Calculated properties

r2SCAN+U predicts that Ac3FeO6 (Cmc2_1) has a sizes of spin moments (with spin-orbit coupling, Fe) of 3.75 μB and a net spin moment (with spin-orbit coupling) of 5.00 μB per formula unit.
r²SCAN gives Li4BaYb2As4 (Immm) a sizes of spin moments (with spin-orbit coupling, Yb) of 0.11 μB and a net spin moment (with spin-orbit coupling) of 0.21 μB per formula unit.
r2SCAN+rVV10 gives Li3AmBr6 (C2) a sizes of spin moments (with spin-orbit coupling, Am) of 5.65 μB and a net spin moment (with spin-orbit coupling) of 5.84 μB per formula unit.
r2SCAN+U gives Mn2FeSnO6 (P1) a sizes of spin moments (with spin-orbit coupling, Fe) of 3.89 μB and a net spin moment (with spin-orbit coupling) of 4.00 μB per formula unit.
r²SCAN predicts that HfTiAu6 (C2/m) has a sizes of spin moments (with spin-orbit coupling, Ti) of 0.63 μB.
r2SCAN+U gives Na2Ba6Mn2Ta2O17 (P-3m1) a sizes of spin moments (with spin-orbit coupling, Mn) of 1.53 μB and a net spin moment (with spin-orbit coupling) of 4.00 μB per formula unit.
r2SCAN+U gives La3Fe2Cr2CmO12 (Pmm2) a sizes of spin moments (with spin-orbit coupling, Fe) of 3.90 μB, a sizes of spin moments (with spin-orbit coupling, Cr) of 2.34 μB and a sizes of spin moments (with spin-orbit coupling, Cm) of 6.35 μB.
r2SCAN+U gives RbRa2Fe2F9 (P1) a sizes of spin moments (with spin-orbit coupling, Fe) of 3.40 μB.
r²SCAN gives Mg3RuPt12 (P4/mmm) a sizes of spin moments (with spin-orbit coupling, Ru) of 1.87 μB.
r²SCAN predicts that Cu13MnSn3S16 (P-43n) has a sizes of spin moments (with spin-orbit coupling, Mn) of 3.35 μB.
r2SCAN+rVV10 gives K2Sc2PaSe6 (C2/m) a sizes of spin moments (with spin-orbit coupling, Pa) of 0.85 μB and a net spin moment (with spin-orbit coupling) of 0.93 μB per formula unit.
r²SCAN gives Pb3RuO7 (Cmmm) a sizes of spin moments (with spin-orbit coupling, Ru) of 0.98 μB.